First-principles data

bare (-111) surface of monoclinic HfO2, Cl atom (bonded to Cl, and to Hf of the surface) of intact adsorbed Cl2, surface coverage 0.76 nm⁻² / r²SCAN+rVV10 (remark: at best metastable, as a reacted form is lower) / bond length Cl-Cl 2.06 Å / bond length Cl-Hf (to the surface) 2.65 Å / height above the adsorbate-free surface's top heavy atom 1.2 Å
RhSi (Pnma), Nb migration by the vacancy mechanism, on Rh's site, paired with a vacancy of Rh, axes b < a < c / PBEsol on r²SCAN geometries (remark: the same calculation in r2SCAN missed its lab check; may not be converged with the cell's size; an upper bound) / activation energy of diffusion at a fixed vacancy concentration 2.43 eV
Ga(CH3)3/IrO2(110) (clean surface), coverage 0.83 per nm², reacted: split into GaC2H6 (on Ir and O) and CH3 (on Ir), 1 Ga-C bond opened / r²SCAN+rVV10 (remark: this method missed its lab check; the thin slab distorts; other products may be lower) / reactive adsorption energy from the gas (negative if exothermic) -4.30 eV
amorphous 3:2:1 indium-gallium-zinc oxide, In atom (bonded to 6 O; 3.87 Å from the defect) at an O vacancy with one H 6.8 Å away (charge +1; as H on metal; the missing O was bonded to 2 In, 1 Ga and 1 Zn; the metals nearest to the vacant site are Zn at 1.9 Å, In at 1.9 Å, Ga at 2.3 Å, In at 2.5 Å and In at 3.4 Å) / DFT-r2SCAN (remark: such values missed their lab check, which had only other elements; a learned potential made the glass; includes a lasting rearrangement of the glass) / quadrupole coupling C_Q of ¹¹⁵In -228 MHz / field-gradient asymmetry η 0.10
the reaction chd* → cyclo[CH2CHCHCHCHCH]* + H* on Mo(110) precovered with 10.7 O per nm², 1.12 nm² cell, chd: 1,3-cyclohexadiene / RPBE//rev-vdW-DF2 (remark: the layer has a lower arrangement that the search missed; the layer rearranges into a higher form than its reference, and a lower one may exist; any barrier to entering the layer is left out) / energy of the transition state relative to the gas-phase reactant 0.30 eV
In-Zn-O in the amorphous phase (In:Zn at. ratio 1:5), O atom (neighbours Zn at 1.93 Å (which has 4 O), Zn at 1.97 Å (4 O), In at 2.08 Å (5 O)), no defects, quench #1, broadening = 1 eV, energy calibrated to expt. ZnO peak / r²SCAN with a full core hole (remark: not checked against measurements; a learned potential made the glass) / peak cross-section of the O K-edge absorption (1st of 2 peaks) 1.09 Mb / peak cross-section of the O K-edge absorption (2nd of 2 peaks) 0.47 Mb
oxidation by aqueous H2O2 of the Si–Si bond in silicon modeled as a SiH2(SiH3)–SiH3 cluster, no additional explicit waters, 1 M etchant, concerted oxidation / ωB97M-V/SMD//B3LYP-D4 (remark: this method missed its lab check; the change with temperature is unreliable) / Gibbs energy barrier at 80 °C (largest rise from the reactants or any minimum reached first) 165.7 kJ/mol / log10 of the Eyring rate per bond in s⁻¹ (80 °C, 1 mol/L of etchant) -11.6
wurtzite AlN (P6_3mc, No. 186), Si–vacancy complex (Si_Al–V_Al), charge +1, spin 3/2, about C1 symmetry, nucleus: Al with 4 N at 1.87 to 1.92 Å, 5.05 Å from the atom with the most spin / DFT-HSE06 (remark: the ground state is unsure) / quadrupole coupling eQVzz/h of ²⁷Al -2.99 MHz / field-gradient asymmetry η 0.38 / net spin on the atom (in its Voronoi cell) 0.000 electrons / net s spin on the atom (in its PAW sphere) -0.003 electrons / net p spin on the atom (in its PAW sphere) -0.005 electrons / net d spin on the atom (in its PAW sphere) 0.005 electrons
α-cristobalite SiO2(101) with 4.9 single silanols per nm², band of the O-H stretch of weakly hydrogen-bonded OH bonded to Si (the lower in wavenumber of 2 such; 2 modes per cell) at the reacting site before the step O-H* + MoCl5 → O-MoCl4* + HCl, 1.6 nm² cell / r²SCAN+rVV10 / mean length of the stretching bonds 0.968 Å / Cartesian force constant between the bond's two atoms (along the bond) 47.1 eV/Å² / hydrogen-bond length from H to O 2.30 Å
bromellite (BeO), B at an interstitial site (B_i), net charge +3 per defect, number density 1 x 10^20/cm^3, scattering by free charge carriers excluded / r²SCAN + T-matrix and Boltzmann transport (remark: this method missed its lab check on dopants that give free carriers; the defect's scattering is probably a little low) / mean phonon-defect scattering rate (3 THz) 1.2 ns⁻¹ / mean phonon-defect scattering rate (4 THz) 14 ns⁻¹ / mean phonon-defect scattering rate (6 THz) 59 ns⁻¹ / mean phonon-defect scattering rate (8 THz) 78 ns⁻¹ / mean phonon-defect scattering rate (12 THz) 180 ns⁻¹ / mean phonon-defect scattering rate (16 THz) 240 ns⁻¹
reactant complex of the gas-phase reaction Hf(MeCp)2(CH3)2 + Si(OH)2(OSiH3)2 → Hf(OSi(OH)(OSiH3)2)(MeCp)2(CH3) + CH4, singlet; second reactant: a molecular model of a geminal silanol; surface modeled: silica / PW6B95-D3(BJ)//ωB97X-D3(BJ) (remark: not checked against measurements) / enthalpy at 298 K relative to the separated reactants -34.6 kJ/mol
gas-phase ligand exchange SiBr4 + Al(N(CH3)2)3 → SiBr3N(CH3)2 + Al(N(CH3)2)2Br / ωB97X-D3(BJ) / Si-N distance (new bond in the first product) 1.69 Å / Si-N Mayer bond order (new bond in the first product) 1.29 / Hirshfeld charge on the Si in the first product 0.32 e / Al-Br distance (new bond in the second product) 2.26 Å / Al-Br Mayer bond order (new bond in the second product) 1.12 / Hirshfeld charge on the Al in the second product 0.54 e
Pt (Fm-3m, No. 225), tin replacing platinum at the 60-degree (1/2)⟨110⟩ dislocation, b = 1/2⟨110⟩, line direction ⟨110⟩, slip plane (111), defect spacing of 8.3 Å along the line / r²SCAN on PBEsol geometries (remark: this method missed its lab check in other metals) / binding energy to the dislocation (positive if they attract) 0.48 eV
α-PbO2-type TiO2 with 4 Sb for Ti and 1 Ti vacancy in 16 formula units, most stable configuration found, fully relaxed cell, C2 symmetry / HSE06 on r²SCAN+rVV10 geometries (remark: not checked against measurements; the α-PbO2-type cell's phonons weren't tested) / computed band gap 4.0 eV
C-substituted BAs (F-43m, B-site dopant fraction 3.12%, dopant concentration 1.1×10²¹ cm⁻³), periodic dopants in charge state q = 0, undoped lattice parameters from r2SCAN / DFT-r2SCAN (remark: the same calculation in HSE06 missed its lab check) / change from spin-orbit coupling in the optical effective mass (undoped host with as many electrons in rigid bands) 0.0 %
GaF3 in the amorphous phase, ligand transfer F* + TiCl4 → Cl* + TiFCl3, which hands Cl to a top Ga atom (originally bonded to 5 F), 1.39 nm² supercell / RPBE//r²SCAN+rVV10 (remark: r2SCAN+rVV10 missed its lab check on barriers; a higher saddle may lie on the way; a ligand has nearly transferred in the adsorbed state; a lower path may exist; a more strongly bound state lies off this path; one site of one small amorphous model; the barrier may be largely the molecule's release from another site; the saddle may be that of another motion) / overall barrier (largest rise from any state to a later one, desorption included) 0.23 eV
the reaction AlCpCl2* → AlCl2* + (Cp)* on Al/Rh-terminated RhAl(110) / harmonic transition-state theory on rev-vdW-DF2 (remark: this method missed its lab check on barriers; an adsorbate's ring lies on the surface, and has nearly left its metal) / log10 of the forward rate constant in s⁻¹ (200 °C) 9.9 / log10 of the forward rate constant in s⁻¹ (300 °C) 10.5 / log10 of the forward rate constant in s⁻¹ (400 °C) 10.9
substitutional P (Ni site) at the (111) twin boundary of NiSi in the MnP structure, 0.88 solutes per nm² of boundary / DFT-r2SCAN / shortest P-Ni distance 2.24 Å / shortest P-Si distance 2.36 Å / expansion normal to the boundary, relative to the clean one 0.09 Å
near-interfacial N_i defect in a SiO2/Si3N4 stack, amorphous Si3N4 layer, 5.9 Å away from interface 1, bonded to 3 silicon atom(s) when the charge is +1 and 3 when it is -1 / DFT-r2SCAN (remark: one site in one model; the glass itself may hold the carrier; the same calculation in HSE06 missed its lab check) / transition level above valence band of amorphous Si3N4 (0/-1) 0.96 eV
orthorhombic Hf0.5Zr0.5O2 between TiN(111) electrodes, Ti atom (bonded to 5 N at 2.04 to 2.13 Å and 1 O at 2.24 Å; bonded to the added O; 2.3 Å into the electrode from the electrode's outer plane that the polarization points away from) at O on N's site (3.5 Å into the electrode from the electrode's outer plane that the polarization points towards) in a stack / PBEsol ΔSCF on r²SCAN geometries (remark: atoms' shifts narrowly missed their lab check; one small model of the interface; the stack's own moments are left out) / core-level Ti 2p3/2 binding energy (from the Fermi level, calibrated to one measured line) 455.50 eV / core-level Ti 2p binding-energy shift (relative to the mean line inside the electrode without the defect) -0.07 eV / initial-state part of the Ti 2p shift (relative to the mean line inside the electrode without the defect) -0.09 eV / final-state (screening) part of the Ti 2p shift (relative to the mean line inside the electrode without the defect) 0.02 eV
amorphous HfO2 on amorphous Al2O3, O atom (bonded to 1 H at 0.97 Å, 1 Al at 1.80 Å and 1 Hf at 2.15 Å; bonded to the added H; 0.5 Å into the amorphous HfO2 from the interface) at an O vacancy with added H (charge +3; 1.2 Å into the amorphous HfO2 from the interface) in a stack / DFT-HSE06 (remark: one small model of the interface; includes a wider rearrangement of the stack; atoms move off their sites; the passivant doesn't stay bonded at the defect) / intrinsic-atomic-orbital (IAO) charge of O (ground state) -0.78 e
gas-phase reaction AlMeCl2(NH3) → AlMeCl2 + NH3 / a collision-limit estimate on ωB97M-V//PBE0-D3(BJ) (remark: not checked against measurements) / log10 of an upper bound on the high-pressure rate constant in s⁻¹ (200 °C) 3.2 / log10 of an upper bound on the high-pressure rate constant in s⁻¹ (300 °C) 5.7 / log10 of an upper bound on the high-pressure rate constant in s⁻¹ (400 °C) 7.4
initially bare α-Al2O3(1-102), after replacing 0.8 O per nm² by S, 1.22 nm² supercell / r²SCAN+rVV10 (remark: from a provisional projection) / mean S-Al ICOHP (added S bonded to 2 Al) -5.97 eV / mean S-Al bond order ICOBI (added S bonded to 2 Al) 0.77
β-Si3N4(0001) with 6.0 NH2 and 6.0 NH per nm², reaction N-AlMe(OiPr)* + N2H4 → N-Al(OiPr)(NHNH2)* + CH4 (co-reactant's ligand exchange; following N-H* + AlMe2(OiPr) → N-AlMe(OiPr)* + CH4; the grafted Al is bonded to one N and two NH2 of the surface), 1.50 nm² cell / transition-state theory on HSE06-D3(BJ)//r²SCAN+rVV10 (remark: r2SCAN+rVV10 missed its lab check on barriers; a lower path may exist; this method's largest rise lies between other states) / log10 of the rate constant of crossing the barrier in s⁻¹ (from the adsorbed state, 100 °C) -2.3 / log10 of the rate constant of crossing the barrier in s⁻¹ (from the adsorbed state, 200 °C) 1.0 / log10 of the rate constant of crossing the barrier in s⁻¹ (from the adsorbed state, 300 °C) 3.2 / log10 of the rate constant of crossing the barrier in s⁻¹ (from the adsorbed state, 400 °C) 4.7